Q: What does r²SCAN give for Hf₅O₂ (space group C2/c, No. 15)?
A: The incompressibility is 168 GPa.

Q: What does r²SCAN give for Cr3Si-type Mo₃Al?
A: The incompressibility is 236 GPa.

In experiments on ZrN (Fm-3m), the bulk modulus is 248 GPa.
Q: What does r²SCAN give for rock-salt ZrN?
A: The incompressibility is 264 GPa.

Task: estimate the r²SCAN result for Zr₂CdIn₃ (space group Cmmm, No. 65).
Answer: incompressibility 92 GPa